Simulation summary

r2SCAN ΔSCF on r2SCAN+rVV10 geometries gives a surface Mo atom (bonded to 2 O and 10 Mo, and to C of the adsorbate; 1.0 Å below the adsorbate-free surface's top heavy atom) beside reacted HfCp2Me2 (split into C11H13Hf (on O) and CH3 (on Mo)) on Mo(110)-(2×1) with 0.5 ML of O in threefold hollow sites (coverage 0.89 per nm²) (remark: its lab check passed, but had no case like this; other products may be lower) a Mo 3d5/2 binding energy (referenced to the Fermi level, calibrated to one measured line) of 228.36 eV, a binding energy offset of the molybdenum 3d5/2 photoemission peak from the substrate's own peak of 0.46 eV, an initial-state contribution to the Mo 3d5/2 core-level shift relative to the substrate peak of 0.59 eV and a core-hole screening contribution to the Mo 3d5/2 BE shift relative to the substrate signal of -0.13 eV.